DFT results

Formula, Space group, System, Functional, Remark, Result
V4MoAl, P4/mmm, at 4 GPa, HISS, -, D(E) averaged from about 0.2 eV below to about 0.2 eV above EF 0.527 states/eV per atom
ordered ZnGe₀.₅Si₀.₅P₂, "I4̄, no. 82", -, DFT (PBEsol), -, hole effective mass (harmonic mean over directions) 0.273 m_0; Hill shear modulus 53.14 GPa; polycrystalline Young's modulus (Hill) 132.6 GPa; elastic stiffness c11 137.2 GPa; elastic stiffness c12 61.62 GPa
BeNaAs, "P6̄m2, no. 187", -, PBEsol+D3(BJ), without LO-TO splitting, highest optical phonon frequency at Γ 616 cm-1
barium bismuthate, "R3, no. 146", -, r2SCAN meta-GGA, -, computed band gap Eg 2.00 eV
ordered Cd₀.₆Hg₀.₄S₀.₂Te₀.₈, "R3m, no. 160", -, r2SCAN meta-GGA, -, unit-cell edge length a 4.551 angstrom; c-axis lattice parameter 55.67 angstrom; density 6.391 g/cm3; mean distance to the closest neighbouring atom 2.755 angstrom
Pt₅Mn, "Cmmm, no. 65", -1% isotropic strain within the (010) plane, r2SCAN+rVV10, -, D(E) averaged from about 0.2 eV below to about 0.2 eV above EF 0.753 states/eV per atom; spin polarization around the Fermi energy 21.48 %; largest on-site spin moment 4.152 μ_B
TlCs₄I₄Cl, "I4, no. 79", -, HSE06 hybrid DFT, -, computed band gap Eg 4.65 eV
B5P2As2Sb, Imm2, -, DFT (PBEsol), -, CBM effective mass 0.31 m_0
K₃SeH, "Pm3̄m, no. 221", -, r2SCANh, -, volume per atom 27.1 A^3/atom
Ru₃Pd₃Ta₂Si₄, "I4/mmm, no. 139", -, r2SCAN meta-GGA, -, volume per atom 13.9 A^3/atom
BiCd₂Ba₄AsSb₂, "Pm, no. 6", -, PET-MAD-S 1.6 (machine-learned potential), -, volume per atom 36.8 A^3/atom
BeCd2ZnS4, R3m, +1.2% uniaxial strain along [11-20], DFT (PBEsol), -, energy relative to the unstrained structure 0.564 meV per atom; stress along the uniaxial loading direction (positive for tension) 0.731 GPa